Task: estimate the DD-RSH-CAM result for C48H20Cl4 (space group P-1).
Answer: theoretical band gap Eg 3.41 eV

Task: estimate the HSE result for MnNbZn4 (space group F-43m).
Answer: theoretical band gap Eg 0.00 eV

Q: What does HSE06+D3 give for Ga3TeSe2 (space group C2/m)?
A: The theoretical band gap Eg is 1.99 eV.

Task: estimate the vdW-DF-C09 result for SbAs3Te6 (space group P21/m) (+3.6% biaxial strain in the (001) plane).
Answer: theoretical band gap Eg 0.22 eV

Q: What does r²SCAN give for intermetallic CoPt2Pd (space group P4/mmm)?
A: The theoretical band gap Eg is 0.00 eV.

Q: What does DD-r2SCANH give for In2HfSiO7 (space group Cm)?
A: The theoretical band gap Eg is 5.74 eV.

Task: estimate the HSE result for ordered Cd0.8Mg0.2Se0.1S0.1Te0.8 (space group P1) (pressure: 3 GPa).
Answer: theoretical band gap Eg 1.89 eV

Task: estimate the HSE result for the tantalum selenide Ta2Se3 (space group P21/m) (under uniaxial strain of +1.5% in the [100] direction, other dimensions fixed).
Answer: theoretical band gap Eg 0.00 eV

Task: estimate the GW (G0W0 from r2SCAN) result for BaFeSeO6 (space group C2) (spins up-down-up-down).
Answer: theoretical band gap Eg 2.17 eV

Task: estimate the BLYP result for Y3Sc2SiTe5 (space group C2/m) ((010) biaxial strain, ε = +1.6%).
Answer: theoretical band gap Eg 0.00 eV

Task: estimate the HISS result for C5FeO5 (space group C2/c) (+2% biaxial strain parallel to (001), zero out-of-plane strain).
Answer: theoretical band gap Eg 5.46 eV

Task: estimate the HSE06+D3 result for C12H9NOS2 (space group P21/c) (pressure: 1 GPa).
Answer: theoretical band gap Eg 3.48 eV